DFT results

1. H interstitial near the Al$_2$SiO$_5$/GaN(0001) interface, 1.8 Å into the GaN from interface 1, the Ga face, (0001), of GaN against Al2SiO5, bonded to 1 N at charge +1, bonded to 1 Ga at charge -1: HISS (remark: one site in one model; a metastable level in HSE06; the H stays a proton, with its electrons on the stack's own atoms; the same calculation in HSE06 missed its lab check) ε(+1/0) − E$_{VBM}$, GaN 3.88 eV
2. an O vacancy with added F near the interface of SiO2 on the polar faces of GaN, 1.2 Å into the amorphous SiO2 from interface 1, the Ga face, (0001), of GaN against SiO2: TASK (remark: one site in one model; a metastable level in HSE06; includes a wider rearrangement of the stack; the same calculation in HSE06 missed its lab check) ε(0/-1) − E$_{VBM}$, GaN 2.30 eV
3. Ca on Ga's site with added H near the interface of Al2O3 on GaN(0001), 3.3 Å into the GaN from interface 1, the Ga face, (0001), of GaN against Al2O3: HISS (remark: one site in one model; a metastable level in HSE06; its depth differs with its charge; the same calculation in HSE06 missed its lab check) ε(+1/0) − E$_{VBM}$, GaN 0.37 eV
4. an N vacancy near the interface of HfO2 on GaN(0001), 1.5 Å into the GaN from interface 1, the Ga face, (0001), of GaN against HfO2, at a site bonded to 4 Ga: HISS (remark: one site in one model; a metastable level in HSE06; the same calculation in HSE06 missed its lab check) ε(0/-1) − E$_{VBM}$, GaN 3.17 eV
5. C-on-N substitution close to the interface of a pseudomorphic Al$_{0.25}$Ga$_{0.75}$N layer on GaN(0001), 4.2 Å into the GaN from interface 1, the Ga face, (0001), of GaN against Al0.25Ga0.75N: DFT-r2SCAN (remark: one site in one model; the same calculation in HSE06 missed its lab check) ε(0/-1) − E$_{VBM}$, GaN 0.41 eV
6. vacant Ga site near the interface of pseudomorphic Al$_{0.5}$Ga$_{0.5}$N on GaN(0001), 1.0 Å into the GaN from interface 1, the Ga face, (0001), of GaN against Al0.5Ga0.5N, at a site bonded to 4 N: HISS (remark: one site in one model; a metastable level in HSE06; a broken-symmetry spin state; the same calculation in HSE06 missed its lab check) ε(+1/0) − E$_{VBM}$, GaN 1.25 eV
7. N_3≡Sb configuration, Sb substituting for the dangling-bond Si, near the interface of Si$_3$N$_4$ on the polar GaN faces, 5.1 Å into the amorphous Si3N4 from interface 2, the N face, (000-1), of GaN against Si3N4: TASK (remark: one site in one model; one charge is only metastable; the glass itself may hold the carrier; involves a charge at which the stack's own anions bond to each other; the carrier is trapped on other atoms nearby; the same calculation in HSE06 missed its lab check) ε(+2/+1) − E$_{VBM}$, GaN 0.27 eV, ε(+2/0) − E$_{VBM}$, GaN 0.28 eV